Compound	Symmetry	System	Functional	Remark	Result
shorted capacitor of wurtzite Al0.67Sc0.33N (0001) on Mo(110) and under Ti-ended TiN(111)	-	8 cation planes thick, ordered alloy with zigzag chains of the rarer cation, bcc Mo and rock-salt TiN strained to fit the film, abrupt single-domain model	TASK on r²SCAN+rVV10 geometries	not checked against measurements; the top electrode is strained by up to 5.6%; such voltages were far off in lab checks, mostly with the wrong sign	built-in voltage (top electron barrier minus bottom, at zero displacement field) -0.09 V
bare Ta(110)	-	Cl atom (bonded to 3 Ta of the surface) of the adsorbed product of the step AlCl3 → AlCl2* + Cl*, coverage 0.81 per nm²	r²SCAN ΔSCF on r²SCAN+rVV10 geometries	its lab check passed, but had no case like this; the product may have lower forms	core-level Cl 2p3/2 binding energy (from the Fermi level, calibrated to one measured line) 199.73 eV
a-InGaZnO (In:Ga:Zn = 1:3:2)	-	O atom (bonded to 1 Ga and 3 Zn; 3.55 Å from the defect) at interstitial H (charge +1; as a hydroxyl; nearest metals Zn at 2.3 Å, Ga at 2.3 Å, Zn at 2.8 Å, Ga at 2.9 Å and Ga at 3.0 Å)	HSE06 on r²SCAN geometries	such values missed their lab check; a learned potential made the glass; includes a lasting rearrangement of the glass	quadrupole coupling C_Q of ¹⁷O 2.82 MHz
a-InGaZnO4 at a low density of 5.53 g/cm³	-	O atom (neighbours Ga at 1.83 Å (which has 4 O), Ga at 1.85 Å (4 O), Zn at 2.06 Å (4 O)), defect-free, quenched sample 8, 1 eV broadening, energy scale calibrated to ZnO's measured peak	r²SCAN with half a core hole	not checked against measurements; a learned potential made the glass	peak cross-section of the O K-edge absorption (1st of 4 peaks) 1.13 Mb; peak cross-section of the O K-edge absorption (2nd of 4 peaks) 1.18 Mb; peak cross-section of the O K-edge absorption (3rd of 4 peaks) 0.54 Mb; peak cross-section of the O K-edge absorption (4th of 4 peaks) 0.52 Mb
an extra Ni atom in amorphous Nb2O5	-	Fermi level at mid-gap	PBEsol on r²SCAN geometries	not checked against measurements; a learned potential made the glass	most stable charge state 2 e
WS2 (tungsten disulphide)	P63/mmc	2H polytype, in shear on (10-10) along [-12-10], other stresses relaxed	optB88-vdW	not checked against measurements; in r2SCAN+rVV10 an instability sets in before the peak	engineering shear strain at the peak stress 21 %
Si(100)(2×1) with 0.5 ML NH2 and 0.5 ML H paired on each dimer, with NH2 confined to one side of the row	-	I atom (no bond to the surface; accepting 2 H bonds from N) of reacted SiH2I2 (split into H2ISi (on N) and I (with no bond to the surface)), coverage 0.85 per nm²	r²SCAN on r²SCAN+rVV10 geometries	other products may be lower	Bader charge of I (ground state) -0.67 e; Bader charge of I (with the core hole, counting its charge) 0.04 e; adsorbate's gain of Bader electrons with the core hole (which overstates the charge transfer) 0.23
gaseous Ru(NH2)2	-	name: diamidoruthenium	G0W0@ωB97X-D3(BJ)//ωB97X-D3(BJ)	not checked against measurements; a ground state's spin is unsure	binding energy of occupied level 13 (counted from the highest, with levels of like energy grouped) 16.0 eV; binding energy of occupied level 14 (counted from the highest, with levels of like energy grouped) 25.6 eV